InGaZnO4 in a low-density amorphous state at 5.53 g/cm³, O atom (bonded to 2 In, 1 Ga and 1 Zn at 1.85 to 2.39 Å), defect-free, melt-quenched sample 4
functional: HSE06 on r2SCAN geometries
remark: such values missed their lab check; a learned potential made the glass
¹⁷O quadrupole coupling C_Q (eQV_zz/h): -3.45 MHz

t-phase ZrO2 (P42/nmc) with 3.12% Ba (cation-site basis) and 1.56% compensating O vacancies (O-site basis), ε_xx = ε_yy = -1% referred to the polar phase's (001) plane, this phase's own lowest-energy orientation, one SQS realization, Zr31BaO63
functional: r2SCAN+rVV10
remark: not checked against measurements
ε_∞ (mean): 5.05

gas-phase dissociative ionization e⁻ + InCl2(dmp) → InCl(dmp)⁺ + Cl + 2 e⁻, dmp: 3-dimethylaminopropyl
functional: r2SCAN-D4//ωB97X-D3(BJ)
remark: not checked against measurements
thermochemical threshold at 0 K: 10.07 eV

near-interfacial V_O defect with one N atom added, a-HfO2 on a-In3GaZn2O8, 0.1 Å deep in a-HfO2, measured from interface 1
functional: HSE06
remark: one site in one model; a lower structure may be missing; includes a wider rearrangement of the stack; not checked against measurements
passivation reaction energy referenced to N2 molecules, with the Fermi level at mid-gap of amorphous In3GaZn2O8 (negative = exothermic): 2.19 eV
DFT reaction energy of NH3 passivation with 3/2 H2 by-product, E_F at mid-gap in amorphous In3GaZn2O8 (negative values exothermic): 3.30 eV

IrIn3 [Pnma], r2SCAN structure, axes c < a < b
functional: r²SCAN
product of bulk resistivity and electron mean free path for current along a, with constant mean free path: 22.8 ×10⁻¹⁶ Ω m²
ρ₀λ product along b (constant mean free path approximation): 20.7 ×10⁻¹⁶ Ω m²
ρ₀λ product along c (constant mean free path approximation): 21.2 ×10⁻¹⁶ Ω m²
ρλ (constant λ, from direction-averaged σ): 21.5 ×10⁻¹⁶ Ω m²

Me-amd adsorbed on Si-terminated MnP-type RhSi(011) (axes b < a < c), Me-amd: N,N'-dimethylacetamidinate
functional: r2SCAN+rVV10//rev-vdW-DF2
remark: the same calculation in rev-vdW-DF2 missed its lab check
ΔE_form with CH4, NH3 and H2 gases as the energy reference: 3.03 eV

the gas-phase reaction TeMe(NHMe) → TeMe + NHMe
functional: ωB97M-V//PBE0-D3(BJ)
remark: not checked against measurements; spin-orbit coupling is treated only roughly
bond dissociation energy at 298 K (as an enthalpy): 188.1 kJ mol⁻¹
reaction free energy at 298 K and 1 bar: 141 kJ mol⁻¹
reaction free energy at 500 K and 1 bar: 108 kJ mol⁻¹
reaction free energy at 700 K and 1 bar: 76 kJ mol⁻¹

amorphous In-Ga-Zn oxide (In:Ga:Zn = 1:1:2), Ga atom (bonded to 4 O; 3.32 Å from the defect) at an O vacancy holding one H (charge +1; as H on metal; the missing O was bonded to 1 In, 1 Ga and 2 Zn; nearest metals Zn at 1.6 Å, In at 2.0 Å, Ga at 2.5 Å, Zn at 3.1 Å and Zn at 3.3 Å)
functional: LAK on r2SCAN geometries
remark: such values missed their lab check; a learned potential made the glass; includes a lasting rearrangement of the glass
NQCC C_Q for Ga-71: 11.8 MHz

gas-phase reaction TiCp(OEt)3 → TiCp(OEt)2 + OEt
functional: PBE0-D3(BJ)
remark: not checked against measurements
bond dissociation energy at 298 K (as an enthalpy): 330.9 kJ mol⁻¹
ΔS_rxn at 298 K and 1 bar: 210 J/(mol K)

WO2(OH)2(H2O)2 + C6H8O7 = WO(C6H6O7)(OH)2 + 3 H2O (aqueous), ligand, in any protonation state: citrate
functional: PBE0-D3(BJ)/SMD//B3LYP-D4 with 12 explicit outer waters
remark: not checked against measurements, and ωB97M-V/SMD's mean absolute error on binding constants is 1.8 log units
log K at 25 °C: 6.7

wurtzite AlN with substitutional Mg (8.33% of cations) and substitutional O (8.33% of anions), unstressed, one Al44Mg4N44O4 SQS, uniform polarity inversion across the flat-layer hexagonal state
functional: LDA
remark: not checked against measurements
polarization switching barrier: 155.0 meV per formula unit
total energy change on polarization reversal with the dopant configuration frozen: 0.7 meV per formula unit

surface step RuCl2* + H* ⟶ RuCl* + HCl* on RuAl(100) terminated by Al
functional: harmonic transition-state theory on RPBE//rev-vdW-DF2
remark: only an estimate, as no saddle converged
log10 of the forward reaction rate per site in s⁻¹ at unit coverages and 200 °C: -1.1
log10 of the forward reaction rate per site in s⁻¹ at unit coverages and 300 °C: 1.6
log10 of the forward reaction rate per site in s⁻¹ at unit coverages and 400 °C: 3.5
common logarithm of the rate constant of the back reaction in s⁻¹ per site, at 300 °C and unit coverages: 9.3